formula  symmetry  method  hole polaron effective mass [m0]
GaCu2BSe4  I-4  DFT-r2SCAN  0.76
ordered SrTe0.25S0.75  R-3m  r²SCAN+rVV10 and r²SCAN  2.4
ZrInAgS4  Imma  DFT-r2SCAN  0.95
SmBi2O4Br  P4/mmm  DFT-r2SCAN  2.0
Mg4P6N12Te  I-43m  DFT-r2SCAN  4.3